| Crystal | System | Theory | Remark | Initial-state Zn 1s binding-energy shift (relative to its element's mean in the defect-free film) [eV] | Initial-state Zn 1s binding-energy shift (relative to the same atom without the defect) [eV] |
|---|---|---|---|---|---|
| amorphous ternary oxide containing gallium and zinc in a mole ratio of 2 to 1 | Zn atom (bonded to 4 O; 3.22 Å from the defect) at an O vacancy holding one H (charge -1; as H on metal; the missing O was bonded to 3 Ga; nearest metals Ga at 1.6 Å, Ga at 1.7 Å, Ga at 2.2 Å, Zn at 3.3 Å and Ga at 3.5 Å) | DFT-r2SCAN | not checked against measurements; a learned potential made the glass; metals trap two of the electrons; without the cell's charged background, about 0.2 eV higher per unit of positive charge; with the core hole its sign may differ | -0.29 | -0.04 |
| amorphous Ga-Zn oxide (Ga:Zn = 5:1) | Zn atom (bonded to 4 O; 3.59 Å from the defect) at an O vacancy (charge +2; the missing O was bonded to 3 Ga; nearest metals Ga at 1.5 Å, Ga at 2.0 Å, Ga at 2.8 Å, Ga at 3.0 Å and Ga at 3.4 Å) | DFT-r2SCAN | not checked against measurements; a learned potential made the glass; without the cell's charged background, about 0.2 eV higher per unit of positive charge; with the core hole its sign may differ | -0.54 | -0.36 |
| amorphous InGaZnO4 (cooled at 270 K/ps) | Zn atom (bonded to 4 O; 3.80 Å from the defect) at an O vacancy with one H 4.0 Å away (charge -1; as H on metal; the missing O was bonded to 2 In and 1 Ga; the metals nearest to the vacant site are Zn at 1.7 Å, In at 2.0 Å, In at 2.5 Å, Zn at 3.0 Å and Ga at 3.5 Å) | DFT-r2SCAN | not checked against measurements; a learned potential made the glass; it may ionize in a larger cell; metals trap two of the electrons, and in HSE06 such forms are almost never as stable as charge +1; without the cell's charged background, about 0.2 eV higher per unit of positive charge; with the core hole its sign may differ | 0.06 | 0.05 |
| amorphous In-Ga-Zn-O (In:Ga:Zn = 1:3:6) | Zn atom (bonded to 5 O; to 4 O without the defect; 2.40 Å from the defect) at interstitial H (charge -1; as a hydroxyl; nearest metals Zn at 2.4 Å, In at 2.6 Å, Ga at 2.6 Å, Ga at 2.6 Å and Zn at 2.7 Å) | DFT-r2SCAN | not checked against measurements; a learned potential made the glass; metals trap two of the electrons, and in HSE06 such forms are almost never as stable as charge +1; without the cell's charged background, about 0.2 eV higher per unit of positive charge; with the core hole its sign may differ | 0.32 | 0.00 |
| amorphous Ga-Zn oxide (Ga:Zn = 1:2) | Zn atom (bonded to 3 O; to 4 O without the defect; 2.80 Å from the defect) at an O vacancy holding two H (charge +2; as one H on metal and a hydroxyl; the missing O was bonded to 1 Ga and 3 Zn; nearest metals Ga at 1.7 Å, Zn at 2.3 Å, Zn at 2.8 Å, Zn at 3.0 Å and Zn at 3.4 Å) | DFT-r2SCAN | not checked against measurements; a learned potential made the glass; without the cell's charged background, about 0.2 eV higher per unit of positive charge; with the core hole its sign may differ | 0.85 | 0.87 |
| amorphous In-Ga-Zn-O (In:Ga:Zn = 2:1:1) | Zn atom (bonded to 3 O and 1 H; to 4 O without the defect; 1.64 Å from the defect) at an O vacancy holding one H (charge -1; as H on metal; the missing O was bonded to 1 Ga and 2 Zn; nearest metals Zn at 1.6 Å, Ga at 1.6 Å, Zn at 2.6 Å, Zn at 2.7 Å and Zn at 3.4 Å) | DFT-r2SCAN | not checked against measurements; a learned potential made the glass; it may ionize in a larger cell; metals trap two of the electrons, and in HSE06 such forms are almost never as stable as charge +1; without the cell's charged background, about 0.2 eV higher per unit of positive charge; with the core hole its sign may differ | 0.12 | 0.58 |
| amorphous ternary oxide containing indium and zinc in a mole ratio of 1 to 5 | Zn atom (bonded to 4 O; 3.84 Å from the defect) (the higher in shift of 2 such) at interstitial H (charge -1; as a hydroxyl; nearest metals Zn at 2.0 Å, Zn at 2.3 Å, Zn at 2.5 Å, Zn at 2.5 Å and Zn at 2.8 Å) | DFT-r2SCAN | not checked against measurements; a learned potential made the glass; it may ionize in a larger cell; metals trap two of the electrons, and in HSE06 such forms are almost never as stable as charge +1; without the cell's charged background, about 0.2 eV higher per unit of positive charge; with the core hole its sign may differ | 0.35 | 0.12 |
| amorphous ternary oxide containing indium and zinc in a mole ratio of 1 to 3 | Zn atom (bonded to 4 O; 2.77 Å from the defect) at interstitial H (charge -1; as H on metal; nearest metals Zn at 1.6 Å, Zn at 1.7 Å, Zn at 2.8 Å, Zn at 3.1 Å and Zn at 3.2 Å) | DFT-r2SCAN | not checked against measurements; a learned potential made the glass; usually not the lowest form at this charge; includes a lasting rearrangement of the glass; without the cell's charged background, about 0.2 eV higher per unit of positive charge; with the core hole its sign may differ | 0.13 | 0.26 |
| amorphous ternary oxide containing indium and zinc in a mole ratio of 1 to 2 | Zn atom (bonded to 4 O; 2.54 Å from the defect) at interstitial H (charge -1; as a hydroxyl; nearest metals Zn at 2.5 Å, Zn at 2.7 Å, In at 2.8 Å, Zn at 2.8 Å and In at 3.1 Å) | DFT-r2SCAN | not checked against measurements; a learned potential made the glass; it may ionize in a larger cell; metals trap two of the electrons, and in HSE06 such forms are almost never as stable as charge +1; includes a lasting rearrangement of the glass; without the cell's charged background, about 0.2 eV higher per unit of positive charge; with the core hole its sign may differ | -0.01 | -0.03 |
| amorphous In-Ga-Zn-O (In:Ga:Zn = 3:1:2) | Zn atom (bonded to 4 O; to 5 O without the defect; 2.60 Å from the defect) at an O vacancy holding two H (charge 0; as two H on metals; the missing O was bonded to 4 In; nearest metals In at 2.1 Å, In at 2.2 Å, In at 2.5 Å, In at 2.5 Å and Ga at 3.6 Å) | DFT-r2SCAN | not checked against measurements; a learned potential made the glass; with the core hole its sign may differ | 0.33 | 0.49 |
| amorphous ternary oxide containing gallium and zinc in a mole ratio of 1 to 1 | Zn atom (bonded to 4 O; 3.90 Å from the defect) (the lower in shift of 2 such) at an O vacancy (charge 0; the missing O was bonded to 1 Ga and 3 Zn; nearest metals Zn at 1.4 Å, Zn at 1.8 Å, Zn at 2.1 Å, Ga at 2.2 Å and Ga at 3.5 Å) | DFT-r2SCAN | not checked against measurements; a learned potential made the glass; with the core hole its sign may differ | -0.10 | 0.01 |
| amorphous ternary oxide containing gallium and zinc in a mole ratio of 1 to 5 | Zn atom (bonded to 4 O; 2.58 Å from the defect) at interstitial H (charge -1; as a hydroxyl; nearest metals Zn at 2.5 Å, Zn at 2.5 Å, Zn at 2.6 Å, Zn at 2.6 Å and Zn at 2.9 Å) | DFT-r2SCAN | not checked against measurements; a learned potential made the glass; it may ionize in a larger cell; metals trap two of the electrons, and in HSE06 such forms are almost never as stable as charge +1; includes a lasting rearrangement of the glass; without the cell's charged background, about 0.2 eV higher per unit of positive charge; with the core hole its sign may differ | 0.21 | 0.32 |
| amorphous In-Ga-Zn-O (In:Ga:Zn = 2:1:3) | Zn atom (bonded to 4 O; 3.88 Å from the defect) at interstitial H (charge -1; as a hydroxyl; nearest metals Zn at 2.5 Å, Zn at 2.5 Å, In at 2.7 Å, Ga at 2.7 Å and Zn at 3.2 Å) | DFT-r2SCAN | not checked against measurements; a learned potential made the glass; it may ionize in a larger cell; metals trap two of the electrons, and in HSE06 such forms are almost never as stable as charge +1; without the cell's charged background, about 0.2 eV higher per unit of positive charge; with the core hole its sign may differ | 0.19 | -0.04 |
| amorphous In-Ga-Zn-O (In:Ga:Zn = 2:1:2) | Zn atom (bonded to 4 O; 3.71 Å from the defect) at an O vacancy (charge +2; the missing O was bonded to 2 In, 1 Ga and 1 Zn; nearest metals Ga at 2.1 Å, Zn at 2.4 Å, In at 2.4 Å, In at 2.7 Å and Ga at 3.0 Å) | DFT-r2SCAN | not checked against measurements; a learned potential made the glass; includes a lasting rearrangement of the glass; without the cell's charged background, about 0.2 eV higher per unit of positive charge; with the core hole its sign may differ | 0.42 | 0.01 |
| amorphous In-Ga-Zn-O (In:Ga:Zn = 1:1:4) | Zn atom (bonded to 4 O; 2.80 Å from the defect) at interstitial H (charge -1; as a hydroxyl; nearest metals Ga at 2.4 Å, Ga at 2.6 Å, Ga at 2.6 Å, Zn at 2.7 Å and Zn at 2.8 Å) | DFT-r2SCAN | not checked against measurements; a learned potential made the glass; it may ionize in a larger cell; metals trap two of the electrons, and in HSE06 such forms are almost never as stable as charge +1; includes a lasting rearrangement of the glass; without the cell's charged background, about 0.2 eV higher per unit of positive charge; with the core hole its sign may differ | 0.35 | 0.48 |
| amorphous In-Ga-Zn-O (In:Ga:Zn = 5:1:6) | Zn atom (bonded to 4 O; 3.32 Å from the defect) at an O vacancy holding one H (charge -1; as H on metal; the missing O was bonded to 2 In and 2 Zn; nearest metals Zn at 2.0 Å, In at 2.0 Å, Zn at 2.2 Å, In at 2.4 Å and Zn at 3.1 Å) | DFT-r2SCAN | not checked against measurements; a learned potential made the glass; it may ionize in a larger cell; metals trap two of the electrons, and in HSE06 such forms are almost never as stable as charge +1; without the cell's charged background, about 0.2 eV higher per unit of positive charge; with the core hole its sign may differ | 0.22 | 0.00 |
| amorphous In-Ga-Zn oxide (In:Ga:Zn = 1:1:2) | Zn atom (bonded to 4 O; 3.39 Å from the defect) at an O vacancy holding two H (charge +2; as one H on metal and a hydroxyl; the missing O was bonded to 1 In, 1 Ga and 2 Zn; nearest metals Zn at 2.0 Å, Zn at 2.0 Å, In at 2.2 Å, Ga at 2.4 Å and Zn at 3.4 Å) | DFT-r2SCAN | not checked against measurements; a learned potential made the glass; without the cell's charged background, about 0.2 eV higher per unit of positive charge; with the core hole its sign may differ | 0.40 | 0.26 |
| amorphous In-Ga-Zn-O (In:Ga:Zn = 3:1:1) | Zn atom (bonded to 4 O; 3.61 Å from the defect) (the lower in shift of 2 such) at an O vacancy holding two H (charge +2; as one H on metal and a hydroxyl; the missing O was bonded to 3 In and 1 Zn; nearest metals In at 2.1 Å, In at 2.2 Å, Zn at 2.7 Å, In at 2.7 Å and Zn at 2.9 Å) | DFT-r2SCAN | not checked against measurements; a learned potential made the glass; without the cell's charged background, about 0.2 eV higher per unit of positive charge; with the core hole its sign may differ | -0.06 | -0.07 |
| amorphous ternary oxide containing indium and zinc in a mole ratio of 2 to 1 | Zn atom (bonded to 4 O; 3.87 Å from the defect) at an O vacancy (charge 0; the missing O was bonded to 3 In and 1 Zn; nearest metals Zn at 1.8 Å, In at 1.8 Å, In at 2.5 Å, In at 2.7 Å and Zn at 3.8 Å) | DFT-r2SCAN | not checked against measurements; a learned potential made the glass; with the core hole its sign may differ | -0.30 | -0.07 |